First-principles data

AlGa3O6 (R3) (+0.8% biaxial strain in the (10-10) plane) was studied in PBEsol, where its volume equals 10 Å³ per atom.